Simulation summary

Formula & System & Method & Remark & Energy of the transition state less that on the clean surface, both relative to the gas [eV] \\
\hline
the reaction MoF6* + H* → MoF5* + HF* on Mo(321) precovered with 10.8 H per nm² & 1.11 nm² cell & rev-vdW-DF2 & this method missed its lab check on clean surfaces' barriers; the barrier may be too low, as DFT didn't follow the whole path; only an estimate, as no saddle converged; the clean surface's value is doubtful & 2.11 \\
the reaction Ni(CH2CHCH2)(Cp)* → Ni(CH2CHCH2)* + (Cp)* on Ni/Si-terminated NiSi(111) precovered with 2.6 Si per nm² & 1.16 nm² cell & r2SCAN+rVV10//rev-vdW-DF2 & the same calculation in rev-vdW-DF2 missed its lab check on clean surfaces' barriers; the clean surface was searched harder than the layer; DFT didn't follow the whole path; the clean surface's value is doubtful; it binds differently on the clean surface & 0.85 \\
the reaction N2H4* → 2 NH2* on Ru(0001) precovered with 1.3 PhEt per nm² & 1.59 nm² cell, PhEt: ethylbenzene & optB88-vdW//rev-vdW-DF2 & the same calculation in rev-vdW-DF2 missed its lab check on clean surfaces' barriers; the clean surface's cell may differ in width & 0.36 \\
reaction H2* → 2 H* on Al/Sc-terminated Al3Sc(111) precovered with 13.8 Al per nm² & supercell area of 1.16 nm² & RPBE//rev-vdW-DF2 & only an estimate, as no saddle converged; it binds differently on the clean surface & 0.46 \\
reaction Ir(acac)3* → Ir(CH3C(O)CC(CH3)O)(acac)2* + H* on Ir(111) precovered with 23.6 B per nm² & 1.61 nm² cell, acac: acetylacetonate & rev-vdW-DF2 & this method missed its lab check on clean surfaces' barriers; the search may have missed a lower arrangement of the layer; the clean surface's cell may differ in width & 1.55 \\
step CH₃OH* + Cl* → CH₃O* + HCl* on Rh(111) with a preadsorbed Cl coverage of 6.0 nm⁻² & supercell area of 1.01 nm² & r2SCAN+rVV10//rev-vdW-DF2 & the same calculation in rev-vdW-DF2 missed its lab check on clean surfaces' barriers; the slab's lower magnetic state isn't used; the clean surface's value is doubtful & 0.76 \\
the reaction Ni(CH2CHCH2)* → Ni(CH2CHCH)* + H* on Al/Ni-terminated NiAl(110) precovered with 12.8 Al per nm² & 0.94 nm² cell & rev-vdW-DF2 & this method missed its lab check on clean surfaces' barriers; the barrier may be too high, as the path starts above the reactants' lowest state; the surface itself rearranges; the barrier may be too low, as DFT didn't follow the whole path; it binds differently on the clean surface & -0.78 \\
reaction Ti(CH3)2Cp2* → Ti(cyclo[CCHCHCHCH])(CH3)2(Cp)* + H* on Al-terminated Al3Ti(110) precovered with 2.7 CH3CH(CH2)CH3 per nm² & supercell area of 1.87 nm² & r2SCAN+rVV10//rev-vdW-DF2 & the same calculation in rev-vdW-DF2 missed its lab check on clean surfaces' barriers; the barrier may be too high, as the path starts above the reactants' lowest state; the clean surface's value is doubtful & 0.10 \\